Compound & Space group & System & Functional & Remark & Result \\
\hline
a-InGaZnO (In:Ga:Zn = 2:2:1) & - & In atom (bonded to 5 O at 2.09 to 2.24 Å), defect-free, quenched sample 8 & r²SCAN with semicore states & such values missed their lab check, which had only other elements; a learned potential made the glass & quadrupole coupling C_Q of ¹¹⁵In 213 MHz \\
coherent epitaxial Zr film on Ti(0001) & - & 1 monolayer & r²SCAN+rVV10 & the slab's magnetism may be an artefact & work function 4.42 eV; shortest distance from the first layer to substrate Ti 3.06 Å; magnitude of the top layer's Hirshfeld spin moment per atom 0.69 μB; top layer's d-band centre relative to the Fermi level 1.56 eV \\
the gas-phase dissociative electron attachment e⁻ + InH2(iPr) → InH(iPr) + H⁻ & - & - & PBE0-D3(BJ)//ωB97X-D3(BJ) & not checked against measurements & thermochemical threshold energy at 0 K 2.24 eV \\
a 4-layer stack of H-MoTe2 in AbA BcB AbA BcB stacking & - & sites lettered from the bottom, anions in capitals & r²SCAN+rVV10 & not checked against measurements & interlayer binding energy (per interface) 21.57 meV/Å²; electrostatic potential step (vacuum above minus below) -51.6 mV; out-of-plane 2D polarization (positive upward) -0.457 pC/m \\
AlMe2Cl on clean GaN(10$\bar{1}$0) & - & coverage 1.01 per nm², intact & rev-vdW-DF2//r²SCAN+rVV10 & not checked against measurements; at best metastable, as a reacted form is lower in r2SCAN+rVV10 & adsorption energy (against half a free [AlMe2Cl]2 molecule) -1.98 eV \\
isolated Cu(ads) at step B (triangular microfacet) of Rh(111) & - & - & transition-state theory on RPBE with PBEsol's prefactor & the same calculation in r2SCAN+rVV10 missed its lab check on barriers & rate per path of descending the step by a hop (25 °C) 94000 s⁻¹; rate per path of descending the step by a hop (100 °C) 2.8e+06 s⁻¹; rate per path of descending the step by a hop (250 °C) 1.3e+08 s⁻¹; rate per path of descending the step by a hop (400 °C) 1.1e+09 s⁻¹ \\
interfacial P in the Cu(111)/Ta-TaN(0001) coincidence interface (Ta-terminated TaN, WC structure type) & - & one solute atom per 0.66 nm², matched at 4:3 surface cells, rotated by 30°, TaN strained by -0.6% and -0.6% & PBEsol & the same calculation in r2SCAN missed its lab check; an idealized interface, with no sites tried inside the TaN; the conductor would break within itself first & Rice-Wang change in the work of separation per solute atom (negative if embrittling) (solute on the TaN fracture surface) -1.56 eV \\
adatom of Mo on free-standing monolayer MoS2 (2H) under 2% biaxial compression & - & - & HSE06 & a charge is only barely stable & most stable charge with Fermi level in mid gap 1 e; highest stable charge 1 e; lowest stable charge -1 e \\
dissociative electron attachment to gas-phase SeOBr$_2$ yielding Br⁻ and SeOBr & - & - & PBE0-D3(BJ)//ωB97X-D3(BJ) & not checked against measurements & thermochemical threshold energy at 0 K -1.54 eV \\
amorphous HfO$_2$ with 6.7 OH/nm² & - & reaction [C4H10O3P]H* + HfCl4 → [C4H10O3P]HfCl3* + HCl at a full inhibitor layer of butylphosphonic acid (bound by BuPO3H2 + OH* → PC4H10O3* + H2O; 3.3 per nm²), 1.19 nm² cell & rev-vdW-DF2//r²SCAN+rVV10 & not checked against measurements; one patch of a glass that a learned potential made & reaction energy (from the separated reactants to the adsorbed products) -0.45 eV \\
layer of Mo adatoms on the Mo(111) surface & - & 1.2 nm² cell & rev-vdW-DF2 & not checked against measurements; a forced packing, past saturation & mean formation energy per adsorbate (18.3 per nm², against Mo(s)) 0.25 eV \\
amorphous InGaZnO4 & - & O atom (bonded to 2 In and 1 Ga; to 3 In and 1 Ga without the defect; 3.65 Å from the defect) at interstitial H (charge -1; as H on metal; nearest metals Ga at 1.8 Å, In at 1.9 Å, Ga at 2.7 Å, Zn at 3.0 Å and In at 3.1 Å) & LAK on r²SCAN geometries & such values missed their lab check; a learned potential made the glass; usually not the lowest form at this charge & quadrupole coupling C_Q of ¹⁷O 4.67 MHz \\
the gas-phase ion-pair formation e⁻ + SiH2(OH2) → SiH2⁻ + H2O⁺ + e⁻ & - & - & B2GP-PLYP-D3(BJ)//ωB97X-D3(BJ) & not checked against measurements & thermochemical threshold energy at 0 K 12.00 eV \\
β-Ga2O3 & C2/m & interstitial C, net spin 1 μB at charge +1 and 0 μB at charge 0, in a metastable form at charge +1 & HSE06 & one charge is never the lowest (negative U) & mass-weighted displacement ΔQ between the charge states (+1/0) 2.34 amu^½ Å; largest displacement of an atom between the charge states (+1/0) 0.18 Å \\
amorphous In-Ga mixed oxide with a molar In-to-Ga ratio of 2:1 & - & metal with a share of the trapped electrons at an O vacancy holding one H (charge -1; with two electrons trapped on metals) & HSE06 ΔSCF on r²SCAN geometries & not checked against measurements; a learned potential made the glass; without the cell's charged background, about 0.2 eV higher per unit of positive charge; some sites may ionize in a larger cell; most sites are probably less stable than at charge +1 & core-level In 3d binding-energy shift (relative to its element's mean in the defect-free film, mean over 5 sites where that is In) -0.34 eV; core-level In 3d binding-energy shift (relative to its element's mean in the defect-free film, lowest of 5 sites where that is In) -0.71 eV; core-level In 3d binding-energy shift (relative to its element's mean in the defect-free film, highest of 5 sites where that is In) -0.12 eV \\
gas-phase encounter complex of MoOF$_4$ and HOSiH$_2$OSiH$_2$OH leading to MoO(OSiH$_2$OSiH$_2$OH)F$_3$ and HF & - & singlet; path: proton relay through the neighboring OH; second reactant: a molecular model of a pair of neighbouring silanols; surface modeled: silica & PBE0-D3(BJ)//ωB97X-D3(BJ) & not checked against measurements & enthalpy at 298 K relative to the separated reactants -71.9 kJ/mol \\
splitting of the Ge-H bond of the SiGe model compound Ge(SiH$_3$)$_2$F-H by the F⁻ anion in water & - & 3 further explicit waters, etchant at 1 mol/L, associative path & LC-ωPBE-D3(BJ)/SMD//B3LYP-D4 & this method missed its lab check; ωB97M-V's barriers for Ge and SiGe are far above those from measured etch rates & Gibbs energy barrier at 25 °C (largest rise from the reactants or any minimum reached first) 155.9 kJ/mol; log10 of the Eyring rate per bond in s⁻¹ (25 °C, 1 mol/L of etchant) -14.5 \\
gaseous ZrCl3(NMe2)⁺ & - & doublet, cation of: trichloro(dimethylamido)zirconium & ωB97X-D3(BJ) & a structure keeps a stray imaginary mode & zero-point energy 2.287 eV \\
gas-phase protolysis Ir(acac)3 + HCl → Ir(acac)2Cl + Hacac & - & Hacac: acetylacetone (enol), acac: acetylacetonate & PBE0-D3(BJ)//ωB97X-D3(BJ) & the same calculation in ωB97M-V missed its lab check on transition metals' reaction enthalpies & reaction enthalpy at 298 K 94.9 kJ/mol \\
ZrO$_2$, polar orthorhombic phase (Pca21) & - & (101) film at 0% biaxial strain & r²SCAN+rVV10 & - & density 6.037 g/cm³; effective polar phonon frequency 307 cm-1 \\
TiI4/C54-TiSi2(111) (Si-terminated, Si precoverage 8.8 nm⁻²) & - & supercell area of 1.36 nm² & rev-vdW-DF2 & - & shortest bond from adsorbate Ti to surface Si 2.79 Å; longest Ti-I bond length within the adsorbate 2.63 Å \\
reaction Co(EtCp)2* → Co(cyclo[C(CHCH3)CHCHCHCH])(EtCp)* + H* on Si-terminated CoSi2(111) & - & - & harmonic transition-state theory on r²SCAN+rVV10//rev-vdW-DF2 & the same calculation in rev-vdW-DF2 missed its lab check on barriers; the barrier may be too low, as DFT didn't follow the whole path & log10 of the forward rate constant in s⁻¹ (200 °C) 0.4; log10 of the forward rate constant in s⁻¹ (300 °C) 2.6; log10 of the forward rate constant in s⁻¹ (400 °C) 4.1; log10 of the backward rate constant in s⁻¹ (300 °C, per site at unit coverages) 1.2; log10 of the reaction probability per collision from the gas (300 °C) -0.7 \\
bare W(110) & - & reaction Zr(NMe2)4 → C8H23N4Zr* + H* (by C-H scission; Zr(NMe2)4 = tetrakis(dimethylamido)zirconium) at a full inhibitor layer of (dimethylamino)trimethylsilane (bound by SiMe3(NMe2) → SiC5H14N* + ½ H2; 2.0 per nm²), less one molecule per cell,, 1.48 nm² cell, gas at 10 Pa & transition-state theory on optB88-vdW//r²SCAN+rVV10 & not checked against measurements; other bonds change too; with estimated vibrations & log10 of the net rate per site in s⁻¹, ignoring competing reactions (150 °C) 4.2; log10 of the net rate per site in s⁻¹, ignoring competing reactions (250 °C) 4.1; log10 of the net rate per site in s⁻¹, ignoring competing reactions (350 °C) 3.9 \\
2H-tungsten diselenide & P6$_3$/mmc & Ar$_\text{i}$ center & r²SCAN+rVV10 with HSE06 band edges & a lower state may be missing & only stable charge 0.00 e \\